Simulation summary

Within HSE06 on r2SCAN+rVV10 geometries, a coherent, periodic (110) multilayer of perovskite-phase SrTiO3 and BaTiO3 (1 and 1 cation planes in turn, stress-free) (remark: not checked against measurements) is found to have an energy relative to 0.5 perovskite SrTiO3 + 0.5 perovskite BaTiO3 of 31.4 meV per formula unit.